Simulation summary

When ZnBeO2 (space group Pna21) is calculated with r2SCAN+rVV10, the net magnetic moment is 0.00 μB per atom.
When UGaSi (space group Imma) is calculated with r2SCAN, the net magnetic moment is 0.00 μB per atom.
We ran r2SCAN on monoclinic CsAlSe2 (space group C2/c, #15) and found that its static dielectric constant is 7.3.
When orthorhombic Ba2PdO3 (0 0 1) (space group Immm, #71) is calculated with r2SCAN, the ionization potential is 2.38 eV.
When rhombohedral BiBO3 (bismuth orthoborate) (space group R-3c, #167) is calculated with HSE06, the calculated least direct gap is 4.45 eV.
When monoclinic Nb3NiSi3 (space group C2/m, #12) is calculated with r2SCAN, the net magnetic moment is 0.00 μB per atom.
When tetragonal CsPt4Ga4 (space group I4/m, #87) is calculated with r2SCAN+rVV10, the density is 10.82 g/cm³, the cohesive energy is 4.68 eV/atom and the states at Fermi level is 0.366 per eV per atom.
We ran r2SCAN+U on monoclinic MnV2O7 (space group C2/m, #12) and found that its volume is 13.1 Å³ per atom.